Formula; Symmetry; Case; Theory; Remark; Result
Hf4VCN4; R3m; -; PBE; doubtful; "DOS near E_F (about ±0.2 eV) 0.429 states/eV per atom; spin polarization near E_F 8.95 %; largest single-site spin moment (m_max) 0.189 μB"
LiTi3S6; #164; +3% biaxial strain in the (0001) plane, other dimensions held; vdW-DF-cx; -; DOS near E_F (about ±0.2 eV) 0.441 states/eV per atom
ordered Ta0.5Nb0.5MoP2; #38; -1.5% biaxial strain in the (001) plane; PBE; -; "DOS near E_F (about ±0.2 eV) 0.463 states/eV per atom; E_strained − E_unstrained 9.159 meV/atom; half-trace of the in-plane stress tensor (compression negative) -6.308 GPa"
RhCuCd4; I422; -; PBE; doubtful: the k-mesh, or the interpolation on it, may be too coarse; DOS near E_F (about ±0.2 eV) 0.222 states/eV per atom
CdAsTe3; #12; on the lattice of CdPTe3; PBE+D3(BJ); doubtful; DOS near E_F (about ±0.2 eV) 0.269 states/eV per atom
YRu2Si2; #139; at 8 GPa; PBEsol; -; DOS near E_F (about ±0.2 eV) 0.502 states/eV per atom
CuSn3O4; -; nanosheet, +3% uniaxial strain in its plane, at right angles to a shortest lattice vector; PBEsol; doubtful; DOS near E_F (about ±0.2 eV) 0.220 states/eV per atom
Au2Cu2In; P3m1; -; PBE; -; DOS near E_F (about ±0.2 eV) 0.289 states/eV per atom
GeScInSe4; #119; -1% uniaxial strain along [001]; optB88-vdW; doubtful; DOS near E_F (about ±0.2 eV) 0.213 states/eV per atom
ZrTaF6; Fm-3m; -; LDA; -; "DOS near E_F (about ±0.2 eV) 0.705 states/eV per atom; elastic stiffness c11 307.9 GPa; elastic stiffness c12 19.50 GPa; elastic stiffness c44 -8.66 GPa"
Zr4WC5; #166; +2.4% uniaxial strain along [0001]; rSCAN; -; DOS near E_F (about ±0.2 eV) 0.197 states/eV per atom
SnSi2CGe2; #156; at 8 GPa; LDA (VWN); -; DOS near E_F (about ±0.2 eV) 0.354 states/eV per atom
HfGe; #225; -; PBE; -; "DOS near E_F (about ±0.2 eV) 0.264 states/eV per atom; avg. Fermi velocity v_F 4.753 10⁵ m/s; arithmetic mean of the Voigt and Reuss shear moduli 48.99 GPa; E_VRH 128.6 GPa; elastic stiffness c11 269.4 GPa; elastic stiffness c12 37.17 GPa"
ZrCuHg2; #216; +1% biaxial strain in the (001) plane; PBEsol; -; "DOS near E_F (about ±0.2 eV) 0.404 states/eV per atom; avg. Fermi velocity v_F 5.774 10⁵ m/s; E_strained − E_unstrained 0.461 meV/atom"
AlSb; -; nanosheet, +1.5% uniaxial strain in its plane, at right angles to a shortest lattice vector, other dimensions held; LDA (VWN); -; DOS near E_F (about ±0.2 eV) 0.467 states/eV per atom
MnAu3; #65; -; PBE; not the ground state; "DOS near E_F (about ±0.2 eV) 0.428 states/eV per atom; avg. Fermi velocity v_F 5.940 10⁵ m/s; spin polarization near E_F -28.50 %; largest single-site spin moment (m_max) 3.832 μB"